bare Ru(0001) surface, Hf(NO3)4 adsorbed on a full inhibitor layer of butanethiol (bound by BuSH → C4H9S* + ½ H2; 5.7 per nm²), 1.57 nm² cell; transition-state theory on r2SCAN+rVV10 (remark: not checked against measurements; the adsorbed precursor is ionized, so this holds only at about one per cell; with estimated vibrations); Arrhenius activation energy of molecular desorption (250 °C) 0.66 eV; log10 of the prefactor of molecular desorption in s⁻¹ (250 °C) 17.7; log10 of the rate constant of molecular desorption in s⁻¹ (150 °C) 9.7; log10 of the rate constant of molecular desorption in s⁻¹ (250 °C) 11.3; log10 of the rate constant of molecular desorption in s⁻¹ (350 °C) 12.3
OH-terminated amorphous Al₂O₃ (7.2 OH nm⁻²), SiH2Cl2 adsorbed, 1.11 nm² cell; transition-state theory on optB88-vdW//r2SCAN+rVV10 (remark: not checked against measurements; includes a surface proton's move; one patch of a glass that a learned potential made; the slab has a lower form); Arrhenius activation energy of molecular desorption (250 °C) 0.93 eV; log10 of the rate constant of molecular desorption in s⁻¹ (150 °C) 6.4; log10 of the rate constant of molecular desorption in s⁻¹ (250 °C) 8.5; log10 of the rate constant of molecular desorption in s⁻¹ (350 °C) 9.9; log10 of the rate constant of molecular desorption in s⁻¹ (450 °C) 11.0
clean (100)-oriented TiN surface, butanethiol adsorbed, 1.16 nm² cell; transition-state theory on r2SCAN+rVV10 (remark: not checked against measurements); Arrhenius activation energy of molecular desorption (250 °C) 0.97 eV; log10 of the prefactor of molecular desorption in s⁻¹ (250 °C) 17.6; log10 of the rate constant of molecular desorption in s⁻¹ (150 °C) 6.0; log10 of the rate constant of molecular desorption in s⁻¹ (250 °C) 8.3; log10 of the rate constant of molecular desorption in s⁻¹ (350 °C) 9.8; log10 of the rate constant of molecular desorption in s⁻¹ (450 °C) 10.8
OH-terminated amorphous SiO₂ (4.1 OH nm⁻²), Mo(C6H6)2 adsorbed, 1.45 nm² cell; transition-state theory on r2SCAN+rVV10 (remark: not checked against measurements; a structure isn't fully relaxed; one patch of a glass that a learned potential made; the slab has a lower form); Arrhenius activation energy of molecular desorption (250 °C) 0.93 eV; log10 of the prefactor of molecular desorption in s⁻¹ (250 °C) 16.7; log10 of the rate constant of molecular desorption in s⁻¹ (150 °C) 5.6; log10 of the rate constant of molecular desorption in s⁻¹ (250 °C) 7.7; log10 of the rate constant of molecular desorption in s⁻¹ (350 °C) 9.2; log10 of the rate constant of molecular desorption in s⁻¹ (450 °C) 10.2
amorphous HfO2 with 6.7 OH per nm², dimethylbis(methylcyclopentadienyl)hafnium adsorbed on a full inhibitor layer of (dimethylamino)trimethylsilane (bound by SiMe3(NMe2) + H* → SiC3H9* + C2H7N; 2.5 per nm²), less one molecule per cell,, 1.19 nm² cell; transition-state theory on ωB97M-V//r2SCAN+rVV10 (remark: not checked against measurements; one patch of a glass that a learned potential made; with estimated vibrations); Arrhenius activation energy of molecular desorption (250 °C) 1.13 eV; log10 of the rate constant of molecular desorption in s⁻¹ (150 °C) 4.9; log10 of the rate constant of molecular desorption in s⁻¹ (250 °C) 7.5; log10 of the rate constant of molecular desorption in s⁻¹ (350 °C) 9.2
bare W(110) surface, MoCl5 adsorbed on a full inhibitor layer of butyl(dimethylamino)dimethylsilane (bound by SiMe2(nBu)(NMe2) → SiC8H20N* + ½ H2; 2.0 per nm²), less one molecule per cell,, 1.48 nm² cell; transition-state theory on r2SCAN+rVV10 (remark: not checked against measurements; with estimated vibrations); Arrhenius activation energy of molecular desorption (400 °C) 6.63 eV; log10 of the prefactor of molecular desorption in s⁻¹ (400 °C) 18.7; log10 of the rate constant of molecular desorption in s⁻¹ (250 °C) -45.2; log10 of the rate constant of molecular desorption in s⁻¹ (400 °C) -30.9; log10 of the rate constant of molecular desorption in s⁻¹ (550 °C) -21.9
a-Si₃N₄ with an areal density of 4.3 per nm² for NH₂ and 4.3 per nm² for NH, methoxo(methyl)bis(methylcyclopentadienyl)hafnium adsorbed on a full inhibitor layer of acetic acid (bound by AcOH + NH2* → C2H3O2* + NH3; 4.3 per nm²), less one molecule per cell,, 1.16 nm² cell; transition-state theory on ωB97M-V//r2SCAN+rVV10 (remark: not checked against measurements; one patch of a glass that a learned potential made; the slab has a lower form; with estimated vibrations); Arrhenius activation energy of molecular desorption (250 °C) 1.10 eV; log10 of the rate constant of molecular desorption in s⁻¹ (150 °C) 5.6; log10 of the rate constant of molecular desorption in s⁻¹ (250 °C) 8.1; log10 of the rate constant of molecular desorption in s⁻¹ (350 °C) 9.8
OH-terminated amorphous TiO₂ (4.1 OH nm⁻²), dicarbonyl(cyclopentadienyl)(ethyl)ruthenium adsorbed, 1.46 nm² cell; transition-state theory on HSE06-D3(BJ)//r2SCAN+rVV10 (remark: not checked against measurements; one patch of a glass that a learned potential made); Arrhenius activation energy of molecular desorption (250 °C) 1.06 eV; log10 of the rate constant of molecular desorption in s⁻¹ (150 °C) 5.3; log10 of the rate constant of molecular desorption in s⁻¹ (250 °C) 7.8; log10 of the rate constant of molecular desorption in s⁻¹ (350 °C) 9.4; log10 of the rate constant of molecular desorption in s⁻¹ (450 °C) 10.5
bare Mo(110) surface, Mo(CO)6 adsorbed on a full inhibitor layer of trimethylamine (bound by NMe3 → C3H8N* + ½ H2; 3.3 per nm²), 1.54 nm² cell; transition-state theory on r2SCAN+rVV10 (remark: not checked against measurements; it binds more strongly between the inhibitors; with estimated vibrations); Arrhenius activation energy of molecular desorption (250 °C) 0.39 eV; log10 of the prefactor of molecular desorption in s⁻¹ (250 °C) 16.4; log10 of the rate constant of molecular desorption in s⁻¹ (150 °C) 11.7; log10 of the rate constant of molecular desorption in s⁻¹ (250 °C) 12.6
OH-terminated amorphous Ta₂O₅ (4.7 OH nm⁻²), MoCl5 adsorbed on a full inhibitor layer of aniline (bound by aniline + OH* → C6H6N* + H2O; 3.9 per nm²), 1.27 nm² cell; transition-state theory on rev-vdW-DF2//r2SCAN+rVV10 (remark: not checked against measurements; its electronic state is in doubt; one patch of a glass that a learned potential made; the adsorbed precursor is ionized, so this holds only at about one per cell; the slab has a lower form; with estimated vibrations); Arrhenius activation energy of molecular desorption (400 °C) 0.55 eV; log10 of the rate constant of molecular desorption in s⁻¹ (250 °C) 11.1; log10 of the rate constant of molecular desorption in s⁻¹ (400 °C) 12.3; log10 of the rate constant of molecular desorption in s⁻¹ (550 °C) 13.0
Cu2O(100) with 5.6 bridging OH per nm² (a model of copper's native oxide), carrying the product of O-H* + Ru(PhEt)(Et-chd) → O-Ru(PhEt)(Et-chd·H)*, H2 adsorbed, 1.43 nm² cell; transition-state theory on r2SCAN+rVV10 (remark: not checked against measurements); Arrhenius activation energy of molecular desorption (250 °C) 0.02 eV; log10 of the prefactor of molecular desorption in s⁻¹ (250 °C) 12.4; log10 of the rate constant of molecular desorption in s⁻¹ (150 °C) 12.2; log10 of the rate constant of molecular desorption in s⁻¹ (250 °C) 12.2; log10 of the rate constant of molecular desorption in s⁻¹ (350 °C) 12.2; log10 of the rate constant of molecular desorption in s⁻¹ (450 °C) 12.2
bare Cu(111) surface, methanesulfonic acid adsorbed, 0.88 nm² cell; transition-state theory on r2SCAN+rVV10; Arrhenius activation energy of molecular desorption (250 °C) 0.64 eV; log10 of the prefactor of molecular desorption in s⁻¹ (250 °C) 16.6; log10 of the rate constant of molecular desorption in s⁻¹ (150 °C) 8.9; log10 of the rate constant of molecular desorption in s⁻¹ (250 °C) 10.4; log10 of the rate constant of molecular desorption in s⁻¹ (350 °C) 11.4; log10 of the rate constant of molecular desorption in s⁻¹ (450 °C) 12.1
amorphous MoO3 with 4.1 OH per nm² (a model of molybdenum's native oxide), tricarbonyl(cycloheptatriene)molybdenum adsorbed, 1.46 nm² cell; transition-state theory on rev-vdW-DF2//r2SCAN+rVV10 (remark: not checked against measurements; an electron probably moves on adsorption; one patch of a glass that a learned potential made); Arrhenius activation energy of molecular desorption (250 °C) 0.88 eV; log10 of the rate constant of molecular desorption in s⁻¹ (150 °C) 7.7; log10 of the rate constant of molecular desorption in s⁻¹ (250 °C) 9.8; log10 of the rate constant of molecular desorption in s⁻¹ (350 °C) 11.1; log10 of the rate constant of molecular desorption in s⁻¹ (450 °C) 12.0
amorphous WO3 with 4.1 OH per nm² (a model of tungsten's native oxide), butanethiol adsorbed, 1.46 nm² cell; transition-state theory on HSE06-D3(BJ)//r2SCAN+rVV10 (remark: not checked against measurements; one patch of a glass that a learned potential made); Arrhenius activation energy of molecular desorption (250 °C) 0.89 eV; log10 of the rate constant of molecular desorption in s⁻¹ (150 °C) 6.6; log10 of the rate constant of molecular desorption in s⁻¹ (250 °C) 8.6; log10 of the rate constant of molecular desorption in s⁻¹ (350 °C) 10.0; log10 of the rate constant of molecular desorption in s⁻¹ (450 °C) 11.0